Simulation summary

crystal	case	functional	remark	result
α-SiO$_{2}$(0001) (quartz) with 9.7 geminal Si–OH per nm²	one impact of a neutral 50 eV Ar atom, incident along the normal, aimed at a point 0.1 Å from the highest Si atom, on a line that passes 1.36 Å from O at the top and 1.42 Å from O 0.2 Å below the top, slab at 0 K	RPBE on r2SCAN geometries	not checked against measurements; one trajectory, not a mean	ΔE from the pre-impact slab and free projectile to the relaxed slab and everything that left it, at rest 4.27 eV
bare amorphous InGaZnO4	one impact of a neutral 35 eV Ar atom, incident along the normal, aimed at a point 0.1 Å from the middle of the widest gap between the top atoms, on a line that passes 1.13 Å from O 1.8 Å below the top and 1.83 Å from Zn 2.4 Å below the top, slab at 0 K	r²SCAN	not checked against measurements; one trajectory, not a mean; a learned potential made the glass	ΔE from the pre-impact slab and free projectile to the relaxed slab and everything that left it, at rest 3.16 eV
rearranged amorphous Si$_{3}$N$_{4}$ with F and NH	one impact of a neutral 5 eV O atom, incident along the surface normal, on a trajectory passing 1.77 Å from the H atom 0.7 Å above the top and 1.30 Å from the N atom at the top, substrate at 0 K	RPBE on r2SCAN geometries	not checked against measurements; one trajectory, not a mean; a learned potential made the glass	permanent energy change from the O impact (relaxed slab with the O and any ejected species at rest, vs. untouched slab and free projectile) -1.23 eV
monolayer WSe$_{2}$	one impact of a neutral 35 eV Ar atom, normal incidence, aimed 0.1 Å from the highest atom (Se), path passing 0.10 Å from Se at the top and 1.81 Å from W 1.7 Å below the top, slab at 0 K	PBEsol on r2SCAN geometries	not checked against measurements; one trajectory, not a mean	ΔE from the pre-impact slab and free projectile to the relaxed slab and everything that left it, at rest 5.95 eV